Calculated properties

Compound, System, Method, Remark, "Log10 of the reaction probability per collision from the gas (300 °C, if the layer doesn't block it)"
reaction Rh(C2H4)2(Cp)* → Rh(C2H4)2* + (Cp)* on Rh(111) precovered with 7.6 CO per nm², surface cell area 1.57 nm², harmonic transition-state theory on rev-vdW-DF2, "this method missed its lab check on clean surfaces' barriers; any barrier to entering the layer is left out; DFT didn't follow the whole path; may be too fast, as any rise to the separated fragments isn't counted", 0.0
CH3CH(CH3)OH(ads) → CH3CH(CH3)O(ads) + H(ads) on Mo(110) at an O precoverage of 10.7 nm⁻², surface cell area 1.12 nm², harmonic transition-state theory on r2SCAN+rVV10//rev-vdW-DF2, "the same calculation in rev-vdW-DF2 missed its lab check on clean surfaces' barriers; the layer has a lower arrangement that the search missed; any barrier to entering the layer is left out; may be too fast, as any rise to the separated fragments isn't counted", 0.0
the reaction Ru(cymene)(tmm)* → Ru(cyclo[C(CH(CH3)2)CHCHC(CH2)CHCH])(tmm)* + H* on Ru(0001) precovered with 1.9 tmm per nm², "1.59 nm² cell, cymene: p-cymene, tmm: trimethylenemethane", harmonic transition-state theory on r2SCAN+rVV10//rev-vdW-DF2, "the same calculation in rev-vdW-DF2 missed its lab check on clean surfaces' barriers; the barrier may be too high, as the path starts above the reactants' lowest state; any barrier to entering the layer is left out; may be too fast, as any rise to the separated fragments isn't counted", 0.0
reaction Ir(hfac)(CO)2* → Ir(hfac)(CO)* + CO* on Ir(211) precovered with 7.7 NH per nm², "1.82 nm² cell, hfac: hexafluoroacetylacetonate", harmonic transition-state theory on r2SCAN+rVV10//rev-vdW-DF2, "the same calculation in rev-vdW-DF2 missed its lab check on clean surfaces' barriers; may be too fast, as any rise to the separated fragments isn't counted", 0.0